Simulation summary

Calculations on rock-salt PbSe (Fm-3m) (+1.2% biaxial strain in the (110) plane) with DFT-LDA (remark: without LO-TO splitting) yield a highest phonon wavenumber at q = 0 (without LO–TO splitting) of 57 cm⁻¹. In experiments on unstrained PbSe (NaCl type, Fm-3m), the zone-centre TO phonon is 44 cm⁻¹ (77 K). Calculations on Ag2SnGeBr6 (#146) (-3% strain applied along the [0001] axis) with PET-MAD-S 1.6+D3(BJ) (machine-learned potential) (remark: without LO-TO splitting) yield a highest phonon wavenumber at q = 0 (without LO–TO splitting) of 192 cm⁻¹. With GGA-PBEsol, we obtain for MoAl5 (#189) a lowest q = 0 optical phonon frequency ν_opt (minus sign if imaginary) of 162.5 cm⁻¹, an ab-plane electron-phonon resistivity at 300 K of 38.68 μΩ-cm, a c-axis ρe-ph at 300 K of 22.23 μΩ-cm and an electronic MFP λe (T = 300 K) of 4.588 nm. With r²SCAN0, we obtain for YSbO3 (#160) (at 1.5 GPa) a calculated energy gap of 5.68 eV. With GGA-PBEsol, we obtain for Gd3GaO (#115) a Debye temperature (elastic) of 288.8 K. With r²SCAN, we obtain for MgCdSSe (#160) (-0.75% equibiaxial strain in (0001)) a calculated smallest direct gap of 1.861 eV. With r²SCAN, we obtain for Mg3ZnS3Te (Pm) a lowest q = 0 optical phonon frequency ν_opt (minus sign if imaginary) of 61.49 cm⁻¹. With r²SCAN, we obtain for Na4Be4As3P (#107) a direction-averaged optical dielectric constant of 7.143 and a mean long-wavelength refractive index of 2.673.